First-principles data

Pb substituting for Se (site 1 of 2) in ε-InSe in P-6m2 (25% Pb) was studied in r²SCAN+rVV10, where its a-axis lattice constant equals 3.940 Å, its lattice parameter c equals 17.95 Å, its average distance from the dopant site to its 3 nearest neighbors equals 3.132 Å and its ΔV/V (per-atom volumes) equals 2.473 %. LaYNi2O5 in Pm was studied in r2SCAN meta-GGA, where its bulk modulus B equals 153 GPa.